First-principles data

Au(111)/single-layer WSe2 contact / r²SCAN+rVV10 with HSE06 band edges (remark: this method failed a lab check: a barrier's change between two contacts, against spectra) / electron barrier 0.925 eV / hole barrier 0.824 eV
AlB2-type YSi2(11-20)/YSF(0001) interface / r²SCAN+rVV10 / shortest distance across 2.21 Å / interface dipole -0.61 eV
Ag(001)/B-terminated VB2(0001) / r²SCAN+rVV10 / work of separation 2.41 J/m² / work of adhesion (at most twice the metal's surface energy) 2.41 J/m² / contact angle 31 degrees / spacing 2.17 Å
Ti3Al(0001)/CaZn2As2(0001) interface / r²SCAN+rVV10 (remark: this method failed a lab check: work of separation) / work of separation 2.19 J/m²
GdSi on In2AsP(110) / DFT (r2SCAN) / interface energy -0.19 J/m²
ZnSe(110)/CuGaS2(101) interface / r²SCAN+rVV10 with HSE06 band edges / valence offset (film less substrate) -0.30 eV / conduction offset (film less substrate) -0.14 eV
a-ZrO2 covered by Pt3Bi / DFT (r2SCAN) (remark: a learned potential made the glass) / work function of the parted electrode 4.215 eV / unrelaxed work of separation 0.568 J/m²
AlN(000-1) contacted by ScB2 / r²SCAN with HSE06 band edges (remark: this method failed its lab check) / electron barrier 0.67 eV / hole barrier 4.94 eV
BP(110) contacted by La / r²SCAN with HSE06 band edges (remark: this method failed a lab check: a barrier's change between two contacts on one III–V crystal; this method failed a lab check: a barrier's change between two nitrides or other such compounds on Si or Ge) / electron barrier 1.24 eV / hole barrier 0.71 eV
Ia-3 Sc2O3(100) on P42/mmc PtS(101) / r²SCAN+rVV10 / work of separation 1.07 J/m² / shortest distance across 1.95 Å / interface dipole -0.54 eV
a-HfSiO4 covered by crystalline TiWC2, with 7 interfacial O atoms per nm² / r²SCAN with HSE06 band edges (remark: a learned potential made the glass; doubtful) / hole barrier 4.351 eV
ZnSnSb2(110)/YPtSb(110) interface / r²SCAN+rVV10 with HSE06 band edges / valence offset (film less substrate) -0.42 eV / conduction offset (film less substrate) -0.70 eV